DFT results

Cs2KAg3C6 (C2/m) by r2SCAN+rVV10 (remark: doubtful: it includes the strain energy of another functional's geometry) -> energy of mixing from CsAgC2 and KAgC2 in the P4/mmm structure 11.44 meV/atom